First-principles data

transition-state theory on HSE06-D3(BJ)//r2SCAN+rVV10 gives the reaction [C5H7O2]* + Mo(cht)(CO)3 → [C5H7O2]Mo(cht)(CO)2* + CO (Mo(cht)(CO)3 = tricarbonyl(cycloheptatriene)molybdenum) at a full inhibitor layer of acetylacetone (enol) (bound by Hacac + NH2* → C5H7O2* + NH3; 3.4 per nm²) on amorphous Si3N4 with 4.3 NH2 and 4.3 NH per nm² (1.16 nm² cell, gas at 10 Pa) (remark: not checked against measurements; its edge-sharing tetrahedra may be unusually reactive; one patch of a glass that a learned potential made; the slab has a lower form; with estimated vibrations) a log10 k in s⁻¹ for the product desorption step at 250 °C of 12.7.

transition-state theory on HSE06-D3(BJ)//r2SCAN+rVV10 predicts that the reaction Ge-H* + Ge2H6 → Ge-GeH2(GeH3)* + H2 on Si0.5Ge0.5(100)-(2×1), with one H on each dimer atom (1.22 nm² cell, gas at 10 Pa) (remark: not checked against measurements; one random arrangement of the alloy) has a log10 k in s⁻¹ for the product desorption step at 250 °C of 12.3.

transition-state theory on r2SCAN+rVV10 predicts that the reaction CH3O3S* + H2O → MeSO3H + OH* at a full inhibitor layer of methanesulfonic acid (bound by MeSO3H + OH* → CH3SO3* + H2O; 3.4 per nm²) on OH-terminated amorphous SiO2 (4.1 OH nm⁻²) (surface cell area 1.45 nm², p = 10 Pa) (remark: this method missed its lab check on layers' densities and losses; one patch of a glass that a learned potential made; the slab has a lower form) has a log10 k in s⁻¹ for the product desorption step at 250 °C of 11.1 and a log10 of the fraction of impinging molecules that react at 250 °C of -7.8.

transition-state theory on r2SCAN+rVV10 gives the reaction Mo(cht)(CO)2* + H2 → Mo(cht)(CO)2(H2) (which leaves the surface) on amorphous Al2O3 with 7.2 OH per nm², carrying the product of Mo(cht)(CO)3 → Mo(cht)(CO)2* + CO (surface cell area 1.11 nm², p = 10 Pa) (remark: not checked against measurements; one patch of a glass that a learned potential made; the slab has a lower form) a log10 k in s⁻¹ for the product desorption step at 250 °C of 9.1 and a log10 of the fraction of impinging molecules that react at 250 °C of -10.0.

transition-state theory on r2SCAN+rVV10 predicts that the reaction O-H* + HfCl4 → O-HfCl3* + HCl at a full inhibitor layer of trimethoxy(propyl)silane (bound by Si(nPr)(OMe)3 + H* → SiC5H13O2* + CH4O; 2.5 per nm²), less one molecule per cell, on amorphous HfO2 with 6.7 OH per nm² (1.19 nm² cell, gas at 10 Pa) (remark: not checked against measurements; one patch of a glass that a learned potential made; with estimated vibrations) has a log10 k in s⁻¹ for the product desorption step at 250 °C of 11.0 and a log10 of the fraction of impinging molecules that react at 250 °C of 0.0.

transition-state theory on r2SCAN+rVV10 gives the reaction C6H6N* + H* → aniline at a full inhibitor layer of aniline (bound by aniline + OH* → C6H6N* + H2O; 2.3 per nm²) on hydroxylated monoclinic ZrO2 (-111) surface with a bridging OH density of 4.5 nm⁻² (1.33 nm² surface unit cell) (remark: this method missed its lab check on layers' densities and losses) a log10 k in s⁻¹ for the product desorption step at 250 °C of 2.5.

transition-state theory on HSE06-D3(BJ)//r2SCAN+rVV10 gives the reaction Si-H* + Si2H6 → Si-SiH3* + SiH4 on dimerized Si(100)-(2×1) surface saturated with one H atom per dimer atom (surface cell area 1.18 nm², p = 10 Pa) (remark: not checked against measurements) a log10 k in s⁻¹ for the product desorption step at 250 °C of 13.0.

transition-state theory on optB88-vdW//r2SCAN+rVV10 predicts that the reaction N-H* + Ru(acac)2(CO)2 → N-Ru(acac)(CO)2* + Hacac (Ru(acac)2(CO)2 = bis(acetylacetonato)dicarbonylruthenium) on AlN(0001), with NH2 on three in four of the top Al atoms and NH3 on the rest (1.00 nm² cell, gas at 10 Pa) (remark: not checked against measurements; the polar slab has an unscreened field) has a log10 k in s⁻¹ for the product desorption step at 250 °C of 12.1.